First-principles data

| formula | space group | case | method | remark | result | measured |
|---|---|---|---|---|---|---|
| tetragonal TaWRu6 | P4/mmm | neutral Ta on the W site (Ta_{W}), 32-atom cell, from the pure elements | HSE06 hybrid DFT | doubtful: it includes the strain energy of another functional's geometry | defect formation energy -0.87 eV | - |
| Ba3SrO3 | R3m | - | N12 | - | isotropic shear modulus μ (Hill approximation) 11.27 GPa; E_Hill 30.62 GPa; maximum zone-centre vibrational frequency of the computational cell 341.9 cm⁻¹; energy relative to the composition-weighted average of Ba4O3 and Sr4O3 in their P-43m forms 7.142 meV per atom; polycrystalline Poisson's ratio ν (Hill average) 0.359; vL (polycrystal) 3.422 km s⁻¹ | - |
| tetragonal Co8Ga | I4/mmm | Zn-for-Co substitution (Zn_{Co}) (next to 11 Co and 1 Ga), 12.5% Zn | MS-PBEl | - | DOS near EF (about ±0.4 eV) 0.656 states/eV per atom; electron spin polarization in an energy window around EF -47.61 %; net μ_spin per cell 10.74 μB; maximum site-projected spin moment 1.625 μB | - |
| orthorhombic Cd3Zn2SeTe4 | Imm2 | - | Stillinger-Weber (force field) | - | isotropic shear modulus μ (Hill approximation) 21.99 GPa; E_Hill 57.46 GPa; polycrystalline Poisson's ratio ν (Hill average) 0.306; vL (polycrystal) 3.692 km s⁻¹; polycrystalline shear wave velocity 1.951 km s⁻¹; Debye temperature from elastic wave velocities 208.1 K | - |
| cubic ZrNiCuAl | F-43m | Ga-for-Al substitution (Ga_{Al}), 1 in 8 | optB88-vdW | - | DOS near EF (about ±0.4 eV) 0.469 states/eV per atom | - |
| β-OsP4(001) | P-1 | 4.7 Å film | HSE06 hybrid DFT | - | theoretical E_gap 0.00 eV | bulk OsP4 (h, triclinic, P-1): band gap = 0.6 eV (powder, 450 to 500 K, thermal gap, twice the resistivity activation energy, resistivity vs temperature) |
| hexagonal Hf6PdIn2 | P-62m | neutral interstitial H atom (H_{i}), 27-atom cell | DFT (PBEsol) | - | DOS near EF (about ±0.4 eV) 0.896 states/eV per atom | - |
| tetragonal Ag4SnSe5 | I4/m | neutral Ag-site vacancy (V_{Ag}), 40-atom cell | DFT-LDA | - | DOS near EF (about ±0.4 eV) 0.461 states/eV per atom | - |